Calculated properties

We ran LDA on hexagonal TaVC2 (space group No. 186) and found that its mass density is 9.072 g/cc, its average nearest-neighbour interatomic distance is 1.973 angstrom, its a-axis length is 3.510 angstrom, its unit-cell edge length c is 8.779 angstrom and its ⟨d⟩ from the V site to its 4 NNs is 2.002 angstrom.
We ran GGA-PBE on monoclinic LaScTa2O8 (space group No. 5) and found that its mass density is 7.327 g/cc, its average nearest-neighbour interatomic distance is 1.985 angstrom, its a-axis length is 7.011 angstrom, its lattice parameter b is 11.12 angstrom, its unit-cell edge length c is 5.066 angstrom and its β (conventional cell) is 129.4 °.
When cubic Na2SnCl6 (space group No. 225) is calculated with GGA-PBE, the mass density is 2.502 g/cc, the average nearest-neighbour interatomic distance is 2.698 angstrom, the a-axis length is 10.01 angstrom and the ⟨d⟩ from the Na site to its 12 NNs is 3.538 angstrom.
When cubic PbRuO3 (space group No. 221) is calculated with GGA-PBE, the mass density is 9.353 g/cc, the average nearest-neighbour interatomic distance is 2.157 angstrom, the a-axis length is 3.984 angstrom and the ⟨d⟩ from the Pb site to its 12 NNs is 2.817 angstrom.
We ran rev-vdW-DF2 on rhombohedral Al2Ga3N3As2 (space group No. 160) and found that its mass density is 4.776 g/cc, its average nearest-neighbour interatomic distance is 2.030 angstrom, its a-axis length is 3.087 angstrom, its unit-cell edge length c is 57.50 angstrom and its first-shell ⟨d⟩ at the Al site is 1.893 angstrom.
When B2 YRh (space group Pm-3m) (-2.25% uniaxial strain along [001]) is calculated with GGA-PBEsol, the mass density is 8.278 g/cc, the average nearest-neighbour interatomic distance is 2.924 angstrom, the shortest Y–neighbor distance in the first coordination shell is 2.924 angstrom, the longest Y–neighbour distance in the first coordination sphere is 2.924 angstrom and the mean lateral strain ε_lat is 0.892 %.
We ran GGA-PBEsol on cubic Rb8SnGeS8 (space group No. 216) (+1% strain applied along the [001] axis) and found that its mass density is 3.216 g/cc, its average nearest-neighbour interatomic distance is 2.755 angstrom, its shortest Sn–neighbor distance in the first coordination shell is 2.406 angstrom, its longest Sn–neighbour distance in the first coordination sphere is 2.406 angstrom and its mean lateral strain ε_lat is -0.213 %.
When PbGe (space group F-43m) is calculated with GGA-PBE, the mass density is 7.006 g/cc, the average nearest-neighbour interatomic distance is 2.782 angstrom, the a-axis length is 6.426 angstrom and the ⟨d⟩ from the Pb site to its 4 NNs is 2.782 angstrom.
When monoclinic Zr4PtSi3 (space group No. 6) is calculated with GGA-PBE, the mass density is 7.235 g/cc, the average nearest-neighbour interatomic distance is 2.633 angstrom, the a-axis length is 5.385 angstrom, the lattice parameter b is 3.827 angstrom, the unit-cell edge length c is 7.174 angstrom and the β (conventional cell) is 90.08 °.
When hexagonal WP (space group No. 187) is calculated with GGA-PBE, the mass density is 12.17 g/cc, the average nearest-neighbour interatomic distance is 2.468 angstrom, the a-axis length is 3.244 angstrom, the unit-cell edge length c is 3.215 angstrom and the ⟨d⟩ from the W site to its 6 NNs is 2.468 angstrom. In the lab, WP (Pnma) shows a density of 12.4 g/cm³.
When trigonal TiCo2Al3 (space group No. 164) is calculated with GGA-PBE, the mass density is 4.951 g/cc, the average nearest-neighbour interatomic distance is 2.530 angstrom, the a-axis length is 2.773 angstrom, the unit-cell edge length c is 12.42 angstrom and the ⟨d⟩ from the Co site to its 12 NNs is 2.630 angstrom.
When hexagonal Al2InGaSe6 (space group No. 187) is calculated with GGA-PBEsol, the mass density is 4.916 g/cc, the average nearest-neighbour interatomic distance is 2.578 angstrom, the a-axis length is 4.162 angstrom, the unit-cell edge length c is 16.04 angstrom and the ⟨d⟩ from the Al site to its 6 NNs is 2.707 angstrom.
When orthorhombic BaCaAsI (space group No. 25) is calculated with GGA-PBEsol, the mass density is 3.408 g/cc, the average nearest-neighbour interatomic distance is 2.955 angstrom, the a-axis length is 4.873 angstrom, the lattice parameter b is 5.008 angstrom, the unit-cell edge length c is 7.571 angstrom and the ⟨d⟩ from the As site to its 4 NNs is 2.916 angstrom.
We ran GGA-PBE on tetragonal SrFeNSe2 (space group No. 123) and found that its mass density is 5.463 g/cc, its average nearest-neighbour interatomic distance is 2.379 angstrom, its a-axis length is 5.194 angstrom, its unit-cell edge length c is 3.554 angstrom and its ⟨d⟩ from the Se site to its 2 NNs is 2.597 angstrom.
We ran PBE+D3(BJ) on trigonal TiSnS3Se (space group No. 156) and found that its mass density is 4.454 g/cc, its average nearest-neighbour interatomic distance is 2.515 angstrom, its a-axis length is 3.556 angstrom, its unit-cell edge length c is 11.63 angstrom and its ⟨d⟩ from the Ti site to its 6 NNs is 2.508 angstrom.
We ran GGA-PBEsol on rhombohedral Hg2TeS (space group No. 166) and found that its mass density is 9.794 g/cc, its average nearest-neighbour interatomic distance is 2.829 angstrom, its a-axis length is 4.025 angstrom, its unit-cell edge length c is 20.33 angstrom and its ⟨d⟩ from the Hg site to its 6 NNs is 2.879 angstrom.
When cubic MnCr2O4 (space group No. 216) (biaxial ε_∥ = -2%, (001) plane) is calculated with GGA-PBEsol, the mass density is 5.153 g/cc, the average nearest-neighbour interatomic distance is 1.974 angstrom, the shortest O–neighbor distance in the first coordination shell is 1.970 angstrom, the longest O–neighbour distance in the first coordination sphere is 1.993 angstrom and the out-of-plane strain ε_⊥ for the (001) orientation is 2.402 %. Experimentally, unstrained MnCr2O4 (cubic, Fd-3m) has a density of 4.97 g/cm³ (293 K).
We ran r²SCAN+rVV10 on hexagonal SnSeTe (space group No. 186) and found that its mass density is 6.455 g/cc, its average nearest-neighbour interatomic distance is 2.918 angstrom, its a-axis length is 3.998 angstrom, its unit-cell edge length c is 12.09 angstrom and its ⟨d⟩ from the Sn site to its 6 NNs is 2.940 angstrom.
We ran GGA-PBEsol on hexagonal Pb3Ag3AsP2 (space group No. 174) and found that its mass density is 9.392 g/cc, its average nearest-neighbour interatomic distance is 2.761 angstrom, its a-axis length is 7.042 angstrom, its unit-cell edge length c is 4.455 angstrom and its ⟨d⟩ from the Pb site to its 15 NNs is 3.336 angstrom.
When trigonal Hf2SSeTe2 (space group No. 156) is calculated with PBE+D3(BJ), the mass density is 7.723 g/cc, the average nearest-neighbour interatomic distance is 2.703 angstrom, the a-axis length is 3.697 angstrom, the unit-cell edge length c is 13.14 angstrom and the ⟨d⟩ from the Hf site to its 6 NNs is 2.754 angstrom.
When cubic BiF3 (relaxed from P-43m) is calculated with GGA-PBEsol, the mass density is 9.572 g/cc and the a-axis length is 5.693 angstrom. When it is measured, the density is 8.3 g/cm³ (cubic, 298 K) and a = 5.865 Å (D0_3 (BiF3 type)).
We ran GGA-PBE on trigonal ZrTi2N3 (space group No. 164) and found that its mass density is 6.064 g/cc, its average nearest-neighbour interatomic distance is 2.170 angstrom, its a-axis length is 3.094 angstrom and its unit-cell edge length c is 7.566 angstrom.
When monoclinic Na3TaNb2O9 (space group No. 8) is calculated with GGA-PBEsol, the mass density is 5.202 g/cc, the average nearest-neighbour interatomic distance is 2.037 angstrom, the a-axis length is 5.582 angstrom, the lattice parameter b is 16.71 angstrom, the unit-cell edge length c is 3.968 angstrom and the β (conventional cell) is 90.32 °.
We ran GGA-PBE on HfSnO4 (space group I41/a) and found that its mass density is 8.598 g/cc, its average nearest-neighbour interatomic distance is 2.028 angstrom, its a-axis length is 5.113 angstrom, its unit-cell edge length c is 10.67 angstrom and its shortest Sn–X distance (X any atom) is 2.008 angstrom.